First-principles data

Q: What does r²SCAN give for BaO$_2$ in Pnma?
A: The B is 65.3 GPa.
Measurements on BaO2 (I4/mmm) find a bulk modulus of 105 GPa.

Task: estimate the r²SCAN result for Bi24B2O39 in P1.
Answer: Bader partial charge averaged over Bi sites 1.87 e, Bader partial charge averaged over B sites 2.41 e and Bader partial charge averaged over O sites -1.28 e

Q: What does r²SCAN give for Sr2Cu4ZnGa3 in P-4m2?
A: The shortest Cu–Ga bond length is 2.47 angstrom, the shortest Cu–Zn bond length is 2.51 angstrom and the shortest Sr–Cu bond length is 3.27 angstrom.

Q: What does r²SCAN+U give for InVBr$_2$F in P4/mmm?
A: The 4p orbital population per Br atom (occupied states) is 5.4, the occupied Br 4p band center relative to the valence band maximum is -3.49 eV, the 2p orbital population per F atom (occupied states) is 5.7 and the occupied F 2p band center relative to the valence band maximum is -5.01 eV.

Q: What does r²SCAN give for RbCuNb$_3$Cl$_9$ in P-1?
A: The average volume of rubidium atoms by Bader partitioning is 27.8 Å^3, the average volume of copper atoms by Bader partitioning is 14.8 Å^3, the average volume of niobium atoms by Bader partitioning is 13.9 Å^3 and the average volume of chlorine atoms by Bader partitioning is 26.9 Å^3.

Q: What does r²SCAN give for PrAuPb in P6$_3$/mmc?
A: The real part ε$_1$ of the complex permittivity for 633 nm light is -3.0 and the ε″(633 nm) is 17.

Q: What does r²SCAN give for Hf4NiCuP2 in Pm?
A: The elastic tensor component C$_{44}$ is 134 GPa, the elastic tensor component C$_{55}$ is 95.5 GPa, the elastic tensor component C$_{66}$ is 112 GPa, the elastic tensor component C$_{15}$ is -6.5 GPa, the elastic tensor component C$_{25}$ is 7.9 GPa and the elastic tensor component C$_{35}$ is -13.9 GPa.

Q: What does r²SCAN give for K$_2$ScPuO$_6$ in Fm-3m?
A: The ΔE$_{hull}$ is 0.0 meV/atom, the cohesive energy is 5.31 eV atom⁻¹, the calculated density is 5.52 g/cm3 and the formation energy E$_f$ calculated with spin–orbit coupling (SOC) is -2.777 eV atom⁻¹.